With DFT-r2SCAN, we obtain for a regular Si-Si bond with added OH near the interface of nitrided SiO2 on Si(001) (1.2 Å deep in Si, measured from interface 1) (remark: one site in one model; one charge is only metastable; a lower structure may be missing; the same calculation in HSE06 missed its lab check) a +1/-1 CTL with respect to the VBM of Si of 0.83 eV.
With TASK, we obtain for interstitial Si near the interface of HfO2/SiO2 on Si(001) (2.6 Å into the amorphous SiO2 from interface 1, the upper (001) face of Si against SiO2, bonded to 2 O at charge +2, bonded to 1 O + 2 Si at charge -2) (remark: one site in one model; one charge is only metastable; includes a wider rearrangement of the stack; the defect moves or rebonds away from this site; its depth differs with its charge; the same calculation in HSE06 missed its lab check) a +2/0 CTL with respect to the VBM of Si of -0.82 eV.
With TASK, we obtain for a Si vacancy decorated with 3 H atoms near the interface of Si3N4 on Si(001) (3.8 Å deep in Si, measured from interface 1) (remark: one site in one model; one charge is only metastable; the same calculation in HSE06 missed its lab check) a +1/0 CTL with respect to the VBM of Si of -0.04 eV.
Calculations on a Si dangling bond (backed by three Si, a centre of the Pb family) with N in place of the Si near the interface of Si2N2O on (001)-oriented Si (0.9 Å deep in Si, measured from interface 1) with DFT-HSE06 (remark: one site in one model; one charge is only metastable; a nearby site is lower; a lower state of another sort isn't counted; this method missed its lab check) yield a +1/0 CTL with respect to the VBM of Si of -0.35 eV.
With DFT-r2SCAN, we obtain for substitutional S on the Si site near the Si(001) surface covered with Si4O5N2 (2.9 Å deep in Si, measured from interface 1) (remark: one site in one model; the same calculation in HSE06 missed its lab check) a +2/+1 CTL with respect to the VBM of Si of 0.00 eV and a +1/0 CTL with respect to the VBM of Si of 0.65 eV.
Calculations on an O vacancy with 2 N in place of 2 O beside it near the interface of HfO2 on Si(001) (0.3 Å into the amorphous HfO2 from interface 1, the upper (001) face of Si against HfO2) with HISS (remark: one site in one model; one charge is only metastable; the defect moves or rebonds away from this site; includes a wider rearrangement of the stack; its rebonding leaves an atom further out short of a bond; the same calculation in HSE06 missed its lab check) yield a 0/-1 CTL with respect to the VBM of Si of 3.53 eV and a 0/-2 CTL with respect to the VBM of Si of 2.37 eV.